First-principles data

Crystal	Case	Method	Remark	Result
AlMe3 adsorbed on bare bixbyite In2O3(111)	0.56 intact molecules per nm²	r2SCAN+rVV10	at best metastable, as a reacted form is lower in r2SCAN+rVV10	shortest bond from adsorbate C to surface In 2.37 angstrom; shortest bond from adsorbate Al to surface O 1.79 angstrom; largest change in aluminum-carbon bond length on adsorption 0.303 angstrom
Ru(EtCp)2 adsorbed on bare InP(110)	0.68 intact molecules per nm²	r2SCAN+rVV10	-	shortest bond from adsorbate C to surface In 2.68 angstrom; largest change in C-C bond length on adsorption 0.016 angstrom; largest change in ruthenium-carbon bond length on adsorption 0.011 angstrom